formula  space group  case  theory  result
lithium calcium rhodium chloride (LiCaRhCl6)  P-31c  compare: mixture  LDA  theoretical E_g (LDA) 1.65 eV
Pb3Al3SbSi2O14  P321  -  DD-r2SCANH with spin-orbit coupling  theoretical band-gap energy 5.0 eV
NaSrTiRuO6  I-4  -  r2SCAN+rVV10  cell volume per atom 11 Å³ per atom
intermetallic UAu2Bi6  P-3m1  -  r2SCAN  theoretical band-gap energy 0.0 eV
strontium nitride (SrN2)  I4/mmm  -  PBE  ΔH_f -0.5 eV/atom
cesium potassium gold selenide (Cs2KAuSe2)  Ibam  -  PBEsol  cell volume per atom 35 Å³ per atom
iron oxide (Fe7O10)  C2/m  -  r2SCAN+U  magnetic moment 0.4 μB/atom
rubidium iron palladium fluoride (RbFePdF6)  I-4  -  r2SCAN+U  ΔH_f -2.3 eV/atom
zinc zirconium fluoride (ZnZrF6)  R-3  spin-restricted  r2SCAN  ΔH_f -3.5 eV/atom
strontium iron tungsten oxide (Sr2FeWO6)  P21/c  -  r2SCAN+U  maximum spin polarization of the current over all directions 0.0 %; maximum altermagnetic splitting ΔE_max 0.00 eV; average altermagnetic spin splitting 0.000 eV; energy of the lowest non-altermagnetic order relative to the lowest altermagnetic order -5.6 meV per magnetic atom
chromium iridium nitride (Cr3IrN)  Pm-3m  -  r2SCAN  magnetic moment 0.3 μB/atom
Ac2HfSe4S  Pbam  -  r2SCAN+rVV10  cell volume per atom 26 Å³ per atom
potassium cobalt oxide (K3CoO4)  Pnma  -  r2SCAN+U  B_0 38 GPa
nickel iron oxide (Ni9Fe4O15)  P3  -  r2SCAN+U  ΔH_f -1.3 eV/atom
TiOsSi  P-62m  -  r2SCAN  B_0 235 GPa
cesium lutetium oxide (CsLuO2)  I-42d  -  HSE06  theoretical band-gap energy 4.6 eV
beryllium aluminum fluoride (BeAlF5)  I-4  -  r2SCAN  r2SCAN electronic dielectric constant 1.97
ThNBr  P4/nmm  -  HSE06  theoretical minimum direct band gap 3.66 eV
half-Heusler TiPdSn  -  -  HSE06, on r2SCAN's cells  pressure coefficient of the HSE06 band gap 6.8 meV per GPa
LiCoAs  P-62m  -  r2SCAN  cell volume per atom 13 Å³ per atom
(C2H8N)2(Br2)Br2  C2/m  -  r2SCAN+rVV10  ρ 2.25 g/cm³; energy above the lowest-energy combination of other phases 80 meV atom⁻¹; cohesive energy E_c 3.53 eV/atom
strontium calcium palladium germanide (SrCaPd2Ge2)  P21  -  r2SCAN  ΔH_f -0.8 eV/atom
strontium lanthanum iron oxide (Sr2LaFe3O9)  P-3m1  -  r2SCAN  theoretical minimum direct band gap 0.31 eV
Ta7Ni6Os3B2  Amm2  -  PBE  ΔH_f -0.4 eV/atom